Fe2Pd9Ni (space group P4/mmm, No. 123), neutral Ni vacancy, 48-site supercell, all Δμ = 0 relative to the elemental phases; r2SCAN+rVV10 (remark: doubtful: it includes the strain energy of another functional's geometry); defect formation energy 1.1 eV
Zr5GaSn2 (space group C2/c, No. 15), neutral Zr vacancy (6-fold site), 32-site supercell, all Δμ = 0 relative to the elemental phases; HSE06 (remark: doubtful: it includes the strain energy of another functional's geometry); defect formation energy 2.4 eV
BaSn2F5I (space group Pmma, No. 51), neutral F vacancy (site 2 of 3), 36-site supercell, all Δμ = 0 relative to the elemental phases; AM05 (remark: doubtful: it includes the strain energy of another functional's geometry); defect formation energy 5.1 eV
ScHfPt4In2 (space group P-6m2, No. 187), neutral antisite In on the Pt sublattice (next to 1 Hf, 3 In, 4 Pt and 3 Sc), 32-site supercell, all Δμ = 0 relative to the elemental phases; r2SCAN; defect formation energy 1.1 eV
AlVO4 (space group Pnc2, No. 30), neutral antisite Al on the vanadium sublattice, 24-site supercell, all Δμ = 0 relative to the elemental phases; r2SCAN; defect formation energy 2.5 eV
Cs2HgClBr3 (space group Immm, No. 71), neutral Cs vacancy, 35-site supercell, all Δμ = 0 relative to the elemental phases; r2SCAN; defect formation energy 5.0 eV
Ag2SnSe3 (space group Cm, No. 8), neutral Se vacancy (next to 3 Ag and 1 Sn), 36-site supercell, all Δμ = 0 relative to the elemental phases; PET-MAD-S 1.6 (machine-learned potential); defect formation energy 1.1 eV
Ga4N3As (space group Pm, No. 6), neutral N vacancy (site 3 of 3), 32-site supercell, all Δμ = 0 relative to the elemental phases; HSE06 (remark: doubtful: it includes the strain energy of another functional's geometry); defect formation energy 1.9 eV
RuNi4 (space group I4/m, No. 87), neutral C in an interstitial position, supercell of 30 atoms, under ruthenium-rich conditions; AM05 (remark: doubtful: it includes the strain energy of another functional's geometry); defect formation energy 0.5 eV
Ir2Cu3Al3 (space group P3m1, No. 156), neutral Al vacancy (6-fold site), 32-site supercell, all Δμ = 0 relative to the elemental phases; HSE06 (remark: doubtful: it includes the strain energy of another functional's geometry); defect formation energy 2.4 eV
Hf3Rh2NiInAl2 (space group Cm, No. 8), neutral Al vacancy, 27-site supercell, all Δμ = 0 relative to the elemental phases; PBEsol; defect formation energy 3.1 eV
Ta2MoN3 (space group P-62m, No. 189), neutral Mo vacancy, 36-site supercell, all Δμ = 0 relative to the elemental phases; PET-OMat-S (machine-learned potential); defect formation energy 1.8 eV
TiTaCo4Pt2 (space group Pmm2), neutral Pt-on-Ta antisite, 32-atom cell, from the pure elements; r2SCAN+rVV10 (remark: doubtful); defect formation energy 1.8 eV
HfTi2O6 (space group P1, No. 1), neutral Li in an interstitial position, 36-site supercell, all Δμ = 0 relative to the elemental phases; PBEsol; defect formation energy -2.1 eV
Sc2BiTe (space group R3m), neutral Te vacancy, 28-atom cell, from the pure elements; PBEsol; defect formation energy 3.8 eV
TaNb3As2P2 (space group C2), neutral P vacancy, 32-atom cell, from the pure elements; r2SCAN; defect formation energy 4.6 eV